MgNiF6 (R-3)
functional: r2SCAN meta-GGA
formation energy per atom: -2.50 eV/atom

alpha-MgPd3
functional: r2SCAN meta-GGA
formation energy per atom: -0.47 eV/atom

GaN with the Na–O pair defect
functional: VASP (PBE+U)
defect level position above E_v: 1.147 eV
energy barrier for hole capture: 0.357 eV
base-10 logarithm of the hole capture coefficient: -8.55 cm³/s
radiative capture coefficient C_n: 0.145 10⁻¹³ cm³/s

AcNiBC (P4/nmm)
functional: r2SCAN meta-GGA
mass per unit volume: 8.48 g/cm^3
E_hull (compound itself excluded from the hull): 130 meV atom⁻¹
energy of cohesion: 5.74 eV/atom
electronic density of states at the Fermi level N(E_F): 0.30 per eV per atom

FeAsP3 (P21)
functional: r2SCAN+rVV10
average volume per atom: 15.0 Å^3/atom

MgInAlO4 (Imma)
functional: r2SCAN+U, scaled to measurement
Mn⁴⁺ R-line energy (r²SCAN+U): 1.85 eV

SiC: 4H-SiC with 2 Al and 1 C added, and 3 Si removed, in charge state −2, structure cc5f8c
functional: our DFT code (PBEsol)
E_rel (start = 0): 0.09 eV

W4MoC5 (R-3m)
functional: r2SCAN meta-GGA
net spin moment: 0.00 μB/atom

CsPb2Cl5 (Cmmm)
functional: HSE06 hybrid DFT
calculated minimum direct band gap: 3.17 eV

CsScH2As2O8 (P-1)
functional: r2SCAN meta-GGA
formation energy per atom: -1.92 eV/atom

Zr2CoAu2 (I4/mmm), (001) face
functional: learned potential, on a structure that it relaxed and DFT didn't
carbon adsorption energy predicted by a machine-learning interatomic potential on a structure optimised by the potential rather than by DFT: 2.38 eV
CH3 adsorption energy from a machine learning potential (structure relaxed with that potential, not DFT): 1.01 eV
C adsorption energy minus CH3 adsorption energy from a machine-learned potential (geometry optimised with that potential, not DFT): 1.38 eV

cubic BN doped with beryllium to a concentration of 10^18.6 cm⁻³ and annealed at 700 °C after growth at 1700 °C, anion share 1 and a hydrogen pressure of 10^−0.5 bar
functional: VASP (PBEsol with hybrid band edges)
remark: hydrogen from H2 or its compound with the anion, whichever gives it the lower chemical potential
decimal logarithm of the hole number density per cubic centimetre: 16.24
E_A − E_V: 0.378 eV
supersaturation (μ − μ_sat): 0.0602 eV